Simulation summary

hydroxylated β-Ga2O3(010), with 5.8 terminal OH and 5.8 bridging OH per nm², after adsorbing 5.8 HCl per nm², reaction HCl(g) → HCl(surface, split or whole), 1.37 nm² cell
functional: r2SCAN+rVV10
remark: not checked against measurements; a rebuilt layer, which a real surface needn't reach
mean reaction energy (from zero up to this coverage): -1.24 eV
mean reaction energy (from 4.4 per nm² up to this coverage): -1.09 eV

0°-aligned H-MoTe2 bilayer undergoing interlayer slip from AbA BcB to AbA CaC, biaxially strained by +2%, stacking written from the bottom layer up, anion sites capitalized
functional: rev-vdW-DF2
remark: not checked against measurements; sensitive to the choice of valence shells
interlayer binding energy: 22.48 meV/Å²
sliding barrier: 25.09 meV per unit cell
sliding barrier per area: 2.244 meV/Å²
peak interlayer shear stress: 550 MPa

Mo(110), with half a layer of O in threefold hollows (2×1), C atom (bonded to 3 H and C) of intact adsorbed BuNH2, coverage 0.89 per nm²
functional: RPBE ΔSCF on r2SCAN+rVV10 geometries
remark: its lab check passed, but had no case like this; the hole is probably overscreened in this small cell
core-level C 1s binding energy (from the Fermi level, calibrated to one measured line): 284.83 eV

clean β-Si3N4(0001) slab, Cl atom (bonded to Al, and to Si of the surface) of intact adsorbed AlMe2Cl, surface coverage 0.67 nm⁻²
functional: PBEsol ΔSCF on r2SCAN+rVV10 geometries
remark: not checked against measurements; the surface is metastable, as it has a lower form; at best metastable, as a reacted form is lower
core-level Cl 2p3/2 binding-energy shift (relative to Cl bonded to Al in gaseous AlMe2Cl): 1.05 eV

hydroxylated m-HfO2(-111) with terminal and bridging OH coverages of 2.3 and 2.3 nm⁻², F atom (in F5Mo; bonded to Mo; one of 2 alike) of the adsorbed product of the step O-H* + MoF6 → O-MoF5* + HF, surface coverage 0.76 nm⁻²
functional: r2SCAN on r2SCAN+rVV10 geometries
remark: the product may have lower forms
Bader charge of F (ground state): -0.54 e
Bader charge of F (with the core hole, counting its charge): 0.06 e
adsorbate's gain of Bader electrons with the core hole (which overstates the charge transfer): 0.38

gas-phase reaction Hf(CH2SiMe3)(NMe2)3 → Hf(NMe2)3 + CH2SiMe3
functional: ωB97M-V//PBE0-D3(BJ)
remark: not checked against measurements
bond dissociation enthalpy at 298 K: 354.6 kJ/mol
Gibbs energy of reaction at 298 K and 1 bar: 293 kJ/mol
Gibbs energy of reaction at 500 K and 1 bar: 249 kJ/mol
Gibbs energy of reaction at 700 K and 1 bar: 205 kJ/mol

amorphous In-Ga-Zn oxide (In:Ga:Zn = 2:1:3), O atom (neighbours Zn at 1.94 Å (which has 3 O), Zn at 2.02 Å (4 O), Zn at 2.16 Å (5 O), In at 2.24 Å (6 O); 2.77 Å from the defect) at interstitial H (charge 0; as H on metal; nearest metals Zn at 1.7 Å, Zn at 1.7 Å, Zn at 2.6 Å, Zn at 2.8 Å and Zn at 3.1 Å)
functional: HSE06 on r2SCAN geometries
remark: a learned potential made the glass; this form is never the stable one in HSE06
net s spin on the atom (in its PAW sphere): 0.002 electrons
net p spin on the atom (in its PAW sphere): 0.111 electrons

NO(ads) on Ir(211)
functional: r2SCAN+rVV10//rev-vdW-DF2
remark: the same calculation in rev-vdW-DF2 missed its lab check
adsorption energy (negative if bound): -3.02 eV
formation energy (against NH3(g), H2O(g) and H2(g)): 1.44 eV

reaction Mo(N(CH3)2)2* + H* → Mo(N(CH3)2)* + HN(CH3)2* on Si-terminated tetragonal MoSi2(112)
functional: harmonic transition-state theory on optB88-vdW//rev-vdW-DF2
remark: the same calculation in rev-vdW-DF2 missed its lab check on barriers
log10 of the forward rate constant in s⁻¹ (200 °C, per site at unit coverages): -5.7
log10 of the forward rate constant in s⁻¹ (300 °C, per site at unit coverages): -2.4
log10 of the forward rate constant in s⁻¹ (400 °C, per site at unit coverages): -0.1
log10 of the backward rate constant in s⁻¹ (300 °C, per site at unit coverages): 4.3

ZnInGaO4 (R3m), As on Ga's site, ordered model, neutral, 1e20 defects/cm³
functional: HSE06 (partly with r2SCAN force constants) + T-matrix and Boltzmann transport
remark: the same calculation in r2SCAN missed its lab check; the real, disordered material conducts heat much less well
mean phonon-defect scattering rate (0.5 THz): 0.065 ns⁻¹
mean phonon-defect scattering rate (1 THz): 1.4 ns⁻¹
mean phonon-defect scattering rate (1.5 THz): 16 ns⁻¹
mean phonon-defect scattering rate (2 THz): 170 ns⁻¹
mean phonon-defect scattering rate (3 THz): 59 ns⁻¹
mean phonon-defect scattering rate (4 THz): 65 ns⁻¹

reaction Hdmpd* → dmpd* + H* on Ru(10-15), Hdmpd: 2,4-dimethyl-1,3-pentadiene, dmpd: 2,4-dimethylpentadienyl
functional: r2SCAN+rVV10//rev-vdW-DF2
remark: the same calculation in rev-vdW-DF2 missed its lab check
activation barrier from the adsorbed reactant: 0.14 eV
energy of the transition state relative to the gas-phase reactant: -3.54 eV

wurtzite Al0.67Sc0.33N carrying Ti on the cation sublattice at 4.17% site occupancy and C on the anion sublattice at 4.17% site occupancy, relaxed lattice parameters and positions (zero stress), one Al30Sc16Ti2C2N46 SQS, no configurational averaging
functional: r2SCAN+rVV10
effective coordination number of Al: 4.0
mean bond length of Al: 1.911 Å
effective coordination number of Sc: 4.0
mean bond length of Sc: 2.084 Å
effective coordination number of Ti: 4.0
mean bond length of Ti: 1.957 Å

transition state of the gas-phase oxygen transfer WO2Cl2 + CO → WOCl2 + CO2, on the triplet surface
functional: ωB97X-D3(BJ)
W-O distance (breaking bond): 1.96 Å
W-O Mayer bond order (breaking bond): 0.91
C-O distance (forming bond): 1.86 Å
C-O Mayer bond order (forming bond): 0.34

Ge(110) covered with hydrogen except at the reacting site, gain peak (mostly the As-H stretch of AsH2 bonded to Ge) in the infrared difference spectrum (after less before, reacting groups only, field normal to the surface, 20 cm-1 line width) of the step AsH3(g) → AsH2* + H* (at two bonded surface atoms (bare Ge and bare Ge)), slab model with a cell area of 1.4 nm²
functional: r2SCAN+rVV10
remark: not checked against measurements; this method's intensities are noisy on Si and Ge, and weak ones by twofold or more; the product may have lower forms
infrared intensity gained (per cell, as that of one line of the same height): 2.2 km/mol

(10-11) twin interface in MoP (WC type)
functional: PBEsol
remark: not checked against measurements
grain boundary energy: 0.882 J/m²

SiH3Br* dissociation into SiH3* and Br* on Si-terminated C54 TiSi2(111) with 17.6 Si adatoms per nm², periodic surface cell of 1.36 square nanometres
functional: harmonic transition-state theory on r2SCAN+rVV10//rev-vdW-DF2
remark: the same calculation in rev-vdW-DF2 missed its lab check on clean surfaces' barriers; the layer has a lower arrangement that the search missed; the surface itself rearranges; counts from the reactant's rearranged layer; the search may have missed a lower arrangement of the layer
log10 of the reaction probability per collision from the gas (300 °C): -2.6

second transition state of Ge-O bond breaking during aqueous etching of GeO2 with H3PO4 (modeled by the Ge(OH)3-OGe(OH)3 cluster), 3 further explicit waters, etchant at 1 mol/L, associative path; at this point: Ge-O breaks and H transfer
functional: ωB97M-V/SMD//B3LYP-D4
Ge-O Wiberg bond order (bond to the leaving group): 0.39
intrinsic atomic orbital charge on the central Ge: 1.74 e
intrinsic atomic orbital charge on the leaving O: -0.86 e

MgF2(110), top Mg atom (originally bonded to 5 F) carrying 1 hfac (the surface has 1 F fewer), 1.58 nm² cell
functional: r2SCAN+rVV10
Bader charge of the Mg atom: 1.80 e
total Bader charge of the ligands: -0.90 e
outward displacement of the Mg atom: 0.11 Å
length of the Mg atom's shortest bond to the surface: 1.98 Å
number of the Mg atom's remaining bonds to the surface: 5

SiHN(CH3)2_ad → SiN(CH3)2_ad + H_ad on PtSi (011) (Si-terminated, axes b < a < c)
functional: optB88-vdW//rev-vdW-DF2
remark: not checked against measurements
reaction energy (each species adsorbed separately): -0.20 eV

unsupported w-ZnO(11-20) film (P6_3mc, 14 cation layers), unpassivated
functional: one-shot HSE06 on r2SCAN+rVV10 orbitals and geometries
remark: not checked against measurements
surface energy (mean of both faces): 1.04 J/m²
energy relative to the bulk wurtzite (P63mc) phase: 135.1 meV per cation

a-InGaZnO (In:Ga:Zn = 3:1:2), O atom (neighbours Ga at 1.91 Å (which has 4 O), In at 2.14 Å (5 O), In at 2.14 Å (5 O); 2.58 Å from the defect) at an O vacancy (charge +2; the missing O was bonded to 3 In; nearest metals In at 2.1 Å, In at 2.2 Å, In at 2.6 Å, In at 2.7 Å and Zn at 3.6 Å)
functional: r²SCAN
remark: not checked against measurements; a learned potential made the glass; without the cell's charged background, about 0.2 eV higher per unit of positive charge; with the core hole its sign may differ
initial-state O 1s binding-energy shift (relative to its element's mean in the defect-free film): 0.79 eV
initial-state O 1s binding-energy shift (relative to the same atom without the defect): 0.61 eV

amorphous indium gallium oxide with an atomic In:Ga ratio of 1:2, O atom (bonded to 2 In and 2 Ga at 1.97 to 2.28 Å), defect-free quenched configuration #1
functional: HSE06 on r2SCAN geometries
remark: such values missed their lab check; a learned potential made the glass
quadrupole coupling C_Q of ¹⁷O: 1.60 MHz

interstitial Al in fluorinated silica glass (SiOF) containing 7% F, q = 0 e, averaged over the simulation cells
functional: r²SCAN
remark: the glass is a bond-switching model; charge or spin leaves the guest in some cells
Bader charge of Al (at the transition state of migration): 1.09 e
net spin moment (at the transition state of migration): 1 μB
distance from Al to its nearest atom (at the transition state of migration): 1.89 Å
strain energy of the glass (at the transition state of migration): 4.97 eV

the gas-phase dissociation SiF4 → SiF3 + F
functional: PBE0-D3(BJ)//ωB97X-D3(BJ)
remark: not checked against measurements
bond dissociation energy at 0 K: 6.74 eV

amorphous indium gallium oxide with an atomic In:Ga ratio of 1:5, O atom (neighbours Ga at 1.82 Å (which has 4 O), Ga at 2.04 Å (4 O), Ga at 2.05 Å (4 O); 1.6 Å from the defect) at an O vacancy (charge +1; the missing O was bonded to 3 Ga; nearest metals Ga at 1.5 Å, Ga at 1.9 Å, Ga at 2.1 Å, Ga at 3.2 Å and Ga at 3.5 Å)
functional: HSE06 on r2SCAN geometries
remark: a learned potential made the glass; this form is never the stable one in HSE06
net s spin on the atom (in its PAW sphere): 0.016 electrons
net p spin on the atom (in its PAW sphere): 0.074 electrons

SiH2I2/H/Si0.5Ge0.5(100)-(2×1) with 1 ML H, i.e. one H per surface dimer atom, intact molecule, surface coverage 0.82 nm^-2
functional: ωB97M-V//r2SCAN+rVV10
remark: not checked against measurements; one random arrangement of the alloy
adsorption energy (negative if bound): -0.53 eV

Cu (111), bare, reaction HfCl4 → HfCl3* + Cl* at a full inhibitor layer of hexanethiol (bound by HexSH → C6H13S* + ½ H2; 6.1 per nm²), 1.48 nm² periodic slab model
functional: r2SCAN+rVV10
remark: not checked against measurements; an inhibitor lifts off the surface, over an unknown barrier; from a constrained structure, not a true saddle; includes a rearrangement of the surface; the inhibitors move aside, over an unknown barrier; the top may be a constrained point on the way into the layer
transition-state energy (relative to the separated reactants): 1.57 eV
activation barrier (from the adsorbed state): 1.87 eV
shift of the transition-state energy by the inhibitor (inhibited less uninhibited surface, each at its best site): 2.69 eV

Si(111) whose top-layer Si atoms each carry one H, etch step (*Si)SiF3 + HF(g) + NH3(g) → *SiH + NH3(g) + SiF4(g) (HF breaking the last Si-Si back bond, with NH3 as the proton's relay; once the site has reacted with 2 HF), in-plane supercell area: 1.15 nm2
functional: transition-state theory on HSE06-D3(BJ)//r2SCAN+rVV10 with a ωB97M-V cluster correction
remark: r2SCAN+rVV10 missed its lab check on barriers
log10 of the rate constant of crossing the barrier in s⁻¹ (from the adsorbed state, 25 °C): 2.7
log10 of the rate constant of crossing the barrier in s⁻¹ (from the adsorbed state, 250 °C): 5.9
log10 of the rate constant of crossing the barrier in s⁻¹ (from the adsorbed state, 600 °C): 7.5

bare amorphous Al2O3, F atom (bonded to Al of the surface; accepting an H bond from O) of reacted HF (split into F (on Al) and H (on O)), coverage 0.90 per nm²
functional: r2SCAN+rVV10
remark: one small patch, and a learned potential made the glass; other products may be lower
bond length F-Al (to the surface): 1.68 Å
hydrogen-bond length from H to its acceptor (accepted from O): 1.69 Å
height above the adsorbate-free surface's top heavy atom: 0.7 Å

gaseous (CF3)2CO, name: hexafluoroacetone
functional: r2SCAN-D4//ωB97X-D3(BJ)
remark: not checked against measurements
vertical electron affinity: 0.64 eV
anion vertical detachment energy: 2.21 eV

Cu-for-B substitution in a suspended h-BN monolayer
functional: dielectric-dependent range-separated hybrid r2SCAN
remark: such values missed their lab check
transition level above valence band (0/-1): 4.11 eV
transition level relative to the vacuum level (0/-1): -3.74 eV

amorphous indium zinc oxide with an atomic In:Zn ratio of 1:1, O atom (of a hydroxyl; neighbours Zn at 2.02 Å (which has 4 O), In at 2.19 Å (6 O); H at 0.993 Å; 0.99 Å from the defect) at interstitial H (charge -1; as a hydroxyl; nearest metals Zn at 2.5 Å, Zn at 2.5 Å, Zn at 2.6 Å, In at 2.6 Å and In at 2.6 Å)
functional: r2SCAN ΔSCF
remark: a learned potential made the glass; metals trap two of the electrons, and in HSE06 such forms are almost never as stable as charge +1; without the cell's charged background, about 0.2 eV higher per unit of positive charge
core-level O 1s binding-energy shift (relative to its element's mean in the defect-free film): 0.44 eV